First-principles data

Calculations on C10H8N2S2 (P21/c) with rVV10 yield an electron effective mass m* of 1.62 mₑ.

Calculations on Au<sub>7</sub>Ni<sub>3</sub> (C2/m) with MACE-MPA-0 (machine-learned potential) yield a bulk elastic modulus of 141 GPa.

Calculations on Sn5SSe3Te (R3m) (at 2 GPa) with r2SCAN yield a volume per atom of 26.7 Å³ per atom.

Calculations on WO<sub>2</sub> (R3m) with vdW-DF-cx yield an elastic stiffness constant C<sub>33</sub> of 52.24 GPa, an elastic stiffness constant C<sub>44</sub> of 15.69 GPa and a ν (Hill average) of 0.249.

With HSE06+D3(BJ), we obtain for C<sub>3</sub>H<sub>20</sub>N<sub>4</sub>O<sub>10</sub> (Fmm2) (at 4 GPa) an electron effective mass m* of 0.65 mₑ.

Calculations on Ba<sub>3</sub>Co (Cmmm) with PBEsol yield a ΔE<sub>f</sub> of 0.29 eV/atom.

With PBEsol, we obtain for B<sub>6</sub>P<sub>5</sub>As (Cm) a volume per atom of 11.9 Å³ per atom.

With EAM (force field), we obtain for NiAl<sub>3</sub> (Pmmm) (+1.6% biaxial strain in the (001) plane, other dimensions held) a strain energy of 5.901 meV/atom and a mean in-plane stress σ<sub>∥</sub> (positive = tensile) of 3.995 GPa.

With r2SCAN, we obtain for Cs<sub>2</sub>KMoBr<sub>6</sub> (Fm-3m) a bulk elastic modulus of 17 GPa.

With MACE-MPA-0 (machine-learned potential), we obtain for VNb3Mo3Al (R3) a bulk elastic modulus of 187 GPa.

With N12, we obtain for InGa3As2Bi2 (Pmm2) a calculated E<sub>gap</sub> of 0.00 eV.

With HSE06, we obtain for AgMgPS<sub>2</sub>O<sub>2</sub> (C2) a mean distance between the magnesium site and the 2 closest atoms of 1.944 Å.

With PBEsol, we obtain for VRe (P2<sub>1</sub>/m) (+3% shear strain between [010] and [100]) a calculated E<sub>gap</sub> of 0.00 eV.

Calculations on Sc<sub>5</sub>P<sub>4</sub>S (I4/mmm) (at 6 GPa) with HISS yield a volume per atom of 17.5 Å³ per atom.

Calculations on C<sub>2</sub>CuN<sub>2</sub>Se<sub>2</sub> (C2/m) (at 1 GPa) with HSE03 (remark: doubtful) yield a largest atomic spin magnetic moment of 0.372 μ_B.

Calculations on alpha-quartz GeO<sub>2</sub> (P3<sub>1</sub>21) with WC yield an electron effective mass m* of 0.40 mₑ.